Computed values

| formula | space group | system | theory | remark | result |
|---|---|---|---|---|---|
| aqueous GeH$_2$(OH)-SeGeH$_3$ + H$_3$PO$_4$ reaction (Ge–Se cleavage, GeSe cluster model) | - | 3 additional explicit water molecules, 1 M etchant, direct pathway without adduct formation | PBE0-D3(BJ)/SMD//B3LYP-D4 | this method missed its lab check; no saddle was found, so a constrained structure stands in for it | G(TS) − G(separated reactants) at 25 °C for forming Ge-O and breaking Ge-Se 77.5 kJ/mol |
| YAG (Y3Al5O12) | Ia-3d | Ag on Y's site | r2SCAN meta-GGA | the spin is unsure | number of unpaired spins in charge state +2 2; number of unpaired spins in charge state -1 1; number of unpaired spins in charge state -2 0.0; Ag local moment for q = +2 (PAW sphere) 0.23 μB; Ag local moment for q = -1 (PAW sphere) 0.43 μB |
| an S vacancy with added H near the interface of h-BN on monolayer MoS2 | - | 1.5 Å into the monolayer MoS2 from interface 1 | HISS | one site in one model; the defect moves or rebonds away from this site; includes a wider rearrangement of the stack; not checked against measurements | reaction energy for passivation exchanging atoms with gas-phase H$_2$, Fermi level at mid-gap of monolayer MoS$_2$, exothermic negative -0.60 eV |
| hydroxylated ($\bar{1}$11) facet of m-HfO$_2$ bearing 2.3 terminal and 2.3 bridging OH groups plus 2.3 adsorbed H$_2$O per nm² | - | C atom (bonded to O and 2 C) of intact adsorbed hexafluoroacetylacetone (enol), 0.76 nm⁻² coverage | r2SCAN ΔSCF on r2SCAN+rVV10 geometries | its lab check passed, but had no case like this; at best metastable, as a reacted form is lower; a bond of the surface opens | C 1s core-level binding energy (CLBE, from the surface's pre-adsorption vacuum level, aligned to one measured peak) 291.92 eV |
| a Si dangling bond (backed by three C) near the interface of SiO2 on the polar faces of 4H-SiC (model 3) | - | 0.6 Å into the 4H-SiC from interface 1, the Si face, (0001), of 4H-SiC against SiO2, total charge 0, reaction: Si• + HCl → Si-Cl + H | r2SCAN+rVV10 + transition-state theory with a kT/h prefactor | one path at one site in one model; the released atom ends up bonded, not free; not checked against measurements | log₁₀ of the forward reaction rate (s⁻¹) including zero-point energy at 125 °C 6.5; log₁₀ of the forward reaction rate (s⁻¹) including zero-point energy at 400 °C 9.4; log10(k$_{reverse}$ [s⁻¹]) at 125 °C, incl. ZPE -23.1; log10(k$_{reverse}$ [s⁻¹]) at 400 °C, incl. ZPE -8.1 |
| bulk AlAs (F-43m) in which 1.56% of the arsenic sites are occupied by tellurium (impurity density 3.4×10²⁰ cm⁻³) | - | periodically repeated neutral dopants, lattice constants fixed at the undoped r2SCAN values, no SOC | r2SCAN meta-GGA | the same calculation in HSE06 missed its lab check | calculated E$_g$(charged) − E$_g$(neutral) for the undoped host with as many extra electrons in jellium -0.005 eV; m*$_{opt}$ (undoped host + jellium, same electron concentration) 0.376 m0; unscreened Drude plasma energy with the dopants replaced by jellium at the same free-electron density 1.12 eV |
| amorphous oxide of In and Zn in the atomic ratio 1:3 | - | In atom (bonded to 4 O and 1 H; to 5 O without the defect; 2.02 Å from the defect) at an O vacancy holding one H (charge +1; as H on metal; the missing O was bonded to 1 In and 3 Zn; nearest metals Zn at 1.8 Å, In at 2.1 Å, Zn at 2.5 Å, Zn at 2.6 Å and Zn at 2.9 Å) | HSE06 on r2SCAN geometries | such values missed their lab check, which had only other elements; a learned potential made the glass; the sign means little, as η is near 1 | ¹¹⁵In nuclear quadrupole coupling constant (C_Q) -192 MHz |
| initially clean α-Al$_2$O$_3$(1$\bar{1}$02) surface with 6.6 O atoms per nm² each replaced by 2 Cl | - | reaction O(surface) + Cl2(g) → 2 Cl(surface) + 1/2 O2(g), surface unit cell of 1.22 nm² | rev-vdW-DF2//r2SCAN+rVV10 | not checked against measurements; a rebuilt layer, which a real surface needn't reach | mean ΔE$_{rxn}$ from zero up to this coverage 0.12 eV |
| aqueous reaction of water with the SiGe model cluster Si(GeH$_3$)(OH)$_2$-GeH$_3$ that breaks the Si–Ge bond | - | pure water, 2 explicit water molecules added, direct adduct-free alternative to the lowest pathway identified | LC-ωPBE-D3(BJ)/SMD//B3LYP-D4 | this method missed its lab check; ωB97M-V's barriers for Ge and SiGe are far above those from measured etch rates | maximum Gibbs energy rise from the reactants or any minimum to a later transition state at 25 °C 102.3 kJ/mol |
| [Zn(C$_7$H$_3$NO$_4$)(H$_2$O)$_4$] in aqueous solution | - | octahedral, singlet, ligand bound by 1 carboxyl O and 1 ring N; ligand, in any protonation state: dipicolinate | B3LYP-D4/C-PCM with no outer waters | - | maximum harmonic vibrational wavenumber 3835 cm^-1 |
| the aqueous cleavage of the Si-F bond of Si(OH)3-F by OH⁻ | - | 1 further explicit water, etchant at 1 mol/L, associative path | DLPNO-CCSD(T)/CBS//B3LYP-D4 plus ωB97M-V/SMD solvation | this method missed its lab check; with so few waters the barrier may be far off | maximum Gibbs energy rise from the reactants or any minimum to a later transition state at 25 °C 48.7 kJ/mol; common logarithm of the transition-state theory (TST) rate per bond per second in 1 molar etchant at 25 °C 4.3 |
| Ag substituting for Al at the Σ5 (310)[001] symmetric tilt grain boundary in L1_2-Al$_3$Sc | - | 1.06 nm² per solute atom | RPBE | not checked against measurements | effect of solute on work of separation, per solute atom, Rice-Wang (positive = cohesion-enhancing, negative = embrittling), without solute rearrangement to other surface sites 0.39 eV |
| amorphous oxide of In and Ga in the atomic ratio 2:1 | - | O atom (bonded to 2 In and 1 Ga; to 3 In and 1 Ga without the defect; 3.78 Å from the defect) at an O vacancy with one H 4.3 Å away (charge -1; as H on metal; the missing O was bonded to 2 In and 1 Ga; the metals nearest to the vacant site are In at 1.8 Å, In at 2.0 Å, In at 2.2 Å, In at 2.3 Å and In at 3.8 Å) | HSE06 on r2SCAN geometries | such values missed their lab check; a learned potential made the glass; it may ionize in a larger cell; metals trap two of the electrons, and in HSE06 such forms are almost never as stable as charge +1 | ¹⁷O quadrupole coupling C_Q (eQV_zz/h) 4.59 MHz |
| orthorhombic rhodium silicide RhSi | Pnma | Rh vacancy migration, self-diffusion, lattice parameters b < a < c, rich limits from the elemental reference phases or the onset of spontaneous vacancy formation, neglecting other compounds | r2SCAN meta-GGA | this method missed its lab check; diffusion in real samples may be far faster | activation energy for diffusion including vacancy formation in the rhodium-rich limit 5.78 eV; activation energy for diffusion including vacancy formation in the silicon-rich limit 4.09 eV |
| bulk GaSb (F-43m) in which 1.56% of the gallium sites are occupied by zinc (impurity density 2.7×10²⁰ cm⁻³) | - | periodically repeated neutral impurity, at the pure host's r2SCAN+rVV10 lattice constants, SOC not included | LAK on r2SCAN geometries | the same calculation in HSE06 missed its lab check | calculated bandgap shift upon doping, measured between the host-like band edges -0.013 eV |
| a-Hf$_2$Si$_2$O$_5$N$_2$ | - | reaction Si-O + NH3 → Si-NH2 + H-O of one molecule with one Si-O bond, at one 1.61 Å bond picked for a low product, with the attacked Si bonded to 3 O and 1 N, and the leaving O to 1 Si and 1 Hf at an angle of 97° to the bond | r2SCAN+rVV10 | not checked against measurements; a learned potential made the glass; other bonds change too; the search is unsure in glasses with a metal | pre-reactive complex energy relative to the separated reactants (free molecule and empty glass) -0.28 eV |